First-principles data

We ran r2SCAN meta-GGA on Y6NiS4 (Cmcm, orthorhombic) and found that its plasma frequency is 2.70 eV, its rms Fermi velocity is 3.70 ×10⁵ m/s, its resistivity times mean free path is 26.8 ×10⁻¹⁶ Ω m², its lowest plasma frequency is 1.88 eV, its highest plasma frequency is 3.30 eV and its resistivity times mean free path along best axis is 18.6 ×10⁻¹⁶ Ω m². We ran r2SCAN meta-GGA on SrZn (Pm-3m, cubic) and found that its electrons per atom (filled shells, Zn 3d) is 10 and its band centre from the Fermi level (filled shells, Zn 3d) is -7.19 eV. When LaPt4Zn2Al (R-3m, rhombohedral) is calculated with r2SCAN meta-GGA, the formation energy is -0.90 eV per atom. We ran r2SCAN meta-GGA on HfCu (P4/nmm, tetragonal) and found that its field gradient Vzz (Hf) is 12.0 ×10²¹ V/m², its field gradient's asymmetry (Hf) is 0.00, its quadrupole coupling size (Hf) is 980 MHz, its highest NQR line (Hf) is 210 MHz and its field gradient Vzz (Cu) is -0.01 ×10²¹ V/m².